First-principles data

Calculations on the gas-phase reaction Al(N(CH3)2)(C2H5)2 → Al(N(CH3)2) + CH3CH2CH2CH3 with rev-vdW-DF2//PBE0-D3(BJ) (remark: not checked against measurements) yield a molar reaction enthalpy at 298 K of 83.1 kJ mol⁻¹.

Calculations on a dangling bond of O3≡Si• type near the SiO$_{2}$/Si$_{0.5}$Ge$_{0.5}$(001) interface (Si$_{0.5}$Ge$_{0.5}$ strained to Si) (3.6 Å into the amorphous SiO2 from interface 2, total charge 0, reaction: Si• + H2 → Si-H + H) with r2SCAN+rVV10 + transition-state theory with a kT/h prefactor (remark: one path at one site in one model; the same calculation in HSE06 missed its lab check) yield a decadic logarithm of the forward rate constant in 1/s, corrected for zero-point energy, at 125 °C of 8.5 and a decadic logarithm of the forward rate constant in 1/s, corrected for zero-point energy, at 400 °C of 10.5.

Calculations on a vacancy of B next to a vacancy of N in h-BN (space group P63/mmc) (at the measured lattice, charge -1, spin 1/2, about C2v symmetry, nucleus: B with 3 N at 1.39 to 1.47 Å, 1.39 Å from the atom with the most spin, mean of 2 alike) with HSE06 (remark: in a test radical the isotropic part was over 25% off the all-electron value) yield a smallest-magnitude principal value of the ¹¹B hyperfine tensor of -1.74 MHz, a principal ¹¹B hyperfine coupling constant with the second-largest absolute value of -9.76 MHz, a ¹¹B hyperfine tensor eigenvalue of largest magnitude of -13.7 MHz and a part of the ¹¹B hyperfine constant a$_{iso}$ due to core-electron spin polarization of 1.68 MHz.

Calculations on an O atom (bonded to 1 In and 3 Zn at 1.96 to 2.12 Å) in non-crystalline In-Zn oxide of metal composition In:Zn = 1:3 (melt-quench model no. 1, without defects) with r2SCAN with semicore states (remark: such values missed their lab check; a learned potential made the glass) yield a ¹⁷O quadrupole coupling constant (C_Q) of 1.22 MHz.

With PBEsol, we obtain for the band of the symmetric Si-Cl stretch of Cl bonded to Si (mixed with the Si-Si stretch of SiH bonded to two Cl and Si; one mode per cell) at the reacting site after the step SiH2Cl2(g) → SiHCl2* + H* (at two neighbouring top atoms (bare Si and bare Si)) on Si(111) with adsorbed H covering the rest of the surface (cell area 1.2 nm²) (remark: the product may have lower forms) an average length of the bonds undergoing the stretching vibration of 2.061 angstrom.

With HSE06, we obtain for Y-substituted polar orthorhombic ZrO$_{2}$ with Y on 6.25% of cation sites and 1.56% of the O sites vacant to compensate it (stress-free, one Zr$_{30}$Y$_{2}$O$_{63}$ SQS, monodomain, 1 = long axis, 3 = polarization direction with fluorite as the nonpolar reference) (remark: not checked against measurements) an e$_{33}$ of -1.20 C/m², an e$_{31}$ of -1.58 C/m², an e$_{32}$ of -1.63 C/m², an e$_{15}$ of -0.25 C/m² and an e$_{24}$ of 0.62 C/m².

Calculations on the short-circuited Au/BaTiO$_{3}$/Au heterostructure (tetragonal P4mm film, all layers (001)-oriented) (17 cation planes thick, ending in BaO, fcc Au strained to fit the film, abrupt single-domain model) with PBEsol on r2SCAN+rVV10 geometries (remark: the same calculation in r2SCAN+rVV10 missed its lab check; includes any change in the interface's bonding) yield an electron barrier with polarization pointing away from the electrode minus that with it pointing toward the electrode of 0.43 eV.

With scalar-relativistic PBE0, we obtain for a single gas-phase pair of neutral Lu and Tl atoms (lowest state found, impact parameter b = 0, vs. E$_{cm}$) (remark: not checked against measurements; lacks spin-orbit coupling, which matters here) a classical turning point at 1 eV of 2.241 angstrom, a classical turning point at 3 eV of 2.097 angstrom, a classical turning point at 10 eV of 1.848 angstrom, a classical turning point at 30 eV of 1.573 angstrom and a classical turning point at 100 eV of 1.268 angstrom.

With HSE06, we obtain for the oxygen-oxygen pair (O$_{i}$–O$_{i}$) in α-quartz silicon dioxide (space group P3$_{2}$21, trigonal) (most favourable atomic arrangement for each defect charge) (remark: not checked against measurements) a (1-/2-) double acceptor level above the valence band of 5.23 eV, a pressure coefficient of the (-1/-2) transition level relative to the valence band maximum of -39 meV/GPa and a pressure coefficient of the energy separation from the (-1/-2) level up to the CBM of 144 meV/GPa.

With HSE06 on r2SCAN geometries, we obtain for an O atom (bonded to 1 In, 1 Ga and 2 Zn; 3.40 Å from the defect) at interstitial H (charge +1; as a hydroxyl; nearest metals In at 2.6 Å, In at 2.7 Å, Zn at 2.8 Å, Zn at 3.0 Å and In at 3.1 Å) in low-density amorphous InGaZnO$_{4}$ (5.53 g/cm³) (remark: such values missed their lab check; a learned potential made the glass) a ¹⁷O quadrupole coupling constant (C_Q) of -1.81 MHz.

Calculations on an Zr(0001) substrate with a pseudomorphic Nb coating (2 ML thick) with r2SCAN+rVV10 (remark: the slab's magnetism may be an artefact) yield an electron work function of 4.07 eV, a minimum interatomic distance between the first monolayer and substrate Zr of 2.88 angstrom, an absolute value of the Hirshfeld-projected spin moment per atom, top layer of 0.80 μB and a d-band center of the top layer relative to the Fermi level of 0.93 eV.

With ωB97M-V//PBE0-D3(BJ), we obtain for the gas-phase reaction BCl(NH2)2 → BCl(NH2) + NH2 (remark: not checked against measurements) a BDE at 298 K of 546.6 kJ mol⁻¹, a reaction free energy at 298 K and 1 bar of 496 kJ mol⁻¹, a reaction free energy at 500 K and 1 bar of 462 kJ mol⁻¹ and a reaction free energy at 700 K and 1 bar of 428 kJ mol⁻¹.